[r²SCAN] Zn₃H₂Cl₄ in C222, orthorhombic: magnetization M = 0.00 μB per atom
[GGA-PBE] FeMoO₄Cl in P4/nmm, tetragonal: magnetization M = 0.00 μB per atom
[r²SCAN] Mg(N₃)₂ in Ama2, orthorhombic: magnetization M = 0.00 μB per atom
[GGA-PBEsol] potassium titanium arsenide (KTi₄As₅) in P6̄m2, hexagonal: magnetization M = 0.00 μB per atom
[r²SCANh] K₂C₂O₅ in C2, monoclinic: magnetization M = 0.00 μB per atom
[r²SCAN] Ni₃Fe₂GeO₈ in R3̄m, rhombohedral: magnetization M = 0.29 μB per atom
[r²SCAN+rVV10] cesium cobalt telluride (CsCoTe₂) in P1̄, triclinic: magnetization M = 0.00 μB per atom
[r²SCAN+U] potassium iron chromium oxide (K₂Fe₂Cr₃O₉) in P2, monoclinic: magnetization M = 0.00 μB per atom
[r²SCAN+rVV10] Cu₃Mg(OH)₆Cl₂ in R3̄m, rhombohedral (remark: the magnetic order is undecided): magnetization M = 0.06 μB per atom
[r²SCAN+rVV10] orthorhombic InS in Pnnm, orthorhombic: magnetization M = 0.00 μB per atom
[r²SCAN+U] thallium nickel fluoride (TlNiF₄) in I4₁/a, tetragonal: magnetization M = 0.00 μB per atom
[r²SCAN+rVV10] potassium chromium chloride (K₂CrCl₄) in P2₁/c, monoclinic (remark: the magnetic order is undecided): magnetization M = 0.57 μB per atom
[r²SCAN] molybdenum iron boride (Mo₂FeB₂) in Pbam, orthorhombic: magnetization M = 0.00 μB per atom
[GGA-PBE] Fe₂(PO₄)F₃ in Ima2, orthorhombic: magnetization M = 0.00 μB per atom
[r²SCAN] KGaGeS₄ in Ama2, orthorhombic: magnetization M = 0.00 μB per atom
[r²SCAN] Co₂NbIn intermetallic in Fm3̄m, cubic: magnetization M = 0.50 μB per atom
[r²SCAN] Li₇Rh intermetallic in Pmna, orthorhombic: magnetization M = 0.00 μB per atom
[r²SCAN] lanthanum gallium hydride (LaGa₂H) in P3m1, trigonal: magnetization M = 0.00 μB per atom
[r²SCAN] lithium copper iron selenide (LiCuFe₂Se₄) in P4̄2m, tetragonal: magnetization M = 0.00 μB per atom
[r²SCAN] thallium neptunium fluoride (Tl₂NpF₆) in Cmcm, orthorhombic: magnetization M = 0.00 μB per atom
[r²SCAN+rVV10] potassium barium platinum arsenide (KBaPtAs) in Pnma, orthorhombic: magnetization M = 0.00 μB per atom
[GGA-PBE] ScGaF6 in R-3: magnetization M = 0.00 μB per atom
[r²SCANh] titanium vanadium fluoride (TiVF₆) in Fm3̄m, cubic: magnetization M = 0.00 μB per atom
[HSE06] cesium strontium germanide (Cs₂SrGe₄) in R3, rhombohedral: magnetization M = 0.00 μB per atom